r²SCAN run on Sn2Hg2SeTe3 (space group R-3m) finished: volume per atom = 28.9 Å3/atom
r²SCAN run on Cs3RhF6 (cesium rhodium fluoride) (space group C2/m, No. 12) finished: volume per atom = 21.3 Å3/atom
HSE06 run on Ag2GeSTe2 (space group Cmc21) finished: calculated minimum direct band gap = 0.875 eV, optical transition energy (median) = 3.707 eV
PBEsol run on CsFeF6 (cesium iron fluoride) (space group R-3, No. 148) (remark: doubtful) finished: effective mass of electrons = 5.07 m_0
PBEsol run on La-Rh-Au-Ga compound LaRhAuGa2 (space group P4/nmm, No. 129) finished: near-Fermi-level density of states (DOS, window half-width ≈ 0.2 eV) = 0.784 states/eV per atom
r2SCAN+D3(BJ) run on CClP (space group I4mm, No. 107) finished: formation energy per atom = 0.70 eV/atom
HSE06 run on Sr3CoC3P2N (space group Pm, No. 6) finished: calculated band-gap energy = 0.79 eV
r²SCAN run on Ca2Co3P (calcium cobalt phosphide) (space group R-3m, No. 166) finished: near-Fermi-level density of states (DOS, window half-width ≈ 0.2 eV) = 0.618 states/eV per atom, near-EF spin polarization = -38.98 %, highest spin moment of any atom = 1.226 μB
HSE06 run on Ge2SSeTe2 (space group P2, No. 3) finished: onset energy of strong light absorption (abs. coeff. 10/μm) = 2.213 eV, R(589 nm) = 37.13 %, index of refraction n for 589 nm light = 4.106, extinction coefficient at 589 nm = 0.233, index of refraction n for 193 nm light = 1.919, extinction coefficient at 193 nm = 2.139
r2SCAN+D3(BJ) run on MgGeO3 (space group P21/m), +1.5% uniaxial strain along [010] finished: directionally averaged hole effective mass (harmonic mean) = 3.547 m_0, strain-induced change in total energy = 2.269 meV per atom, uniaxial stress σ (positive in tension) = 4.394 GPa
r²SCAN run on Ir-Co-Ni-Al compound Ir2CoNiAl4 (space group P4mm, No. 99) finished: mass per unit volume = 10.07 g/cm3, average nearest-neighbor distance ⟨dNN⟩ = 2.517 Å, unit-cell edge length a = 2.937 Å, lattice parameter c = 11.65 Å, average distance from the Ir site to its 14 nearest neighbors = 2.741 Å
PBEsol+DMFT run on PtPdSi2 (platinum palladium silicide) (space group P4/mmm, No. 123) finished: maximum dynamically screened moment of a d shell in the paramagnetic state = 0.014 μB, largest instantaneous d-electron local moment = 0.752 μB, mass enhancement m*/m = 1.005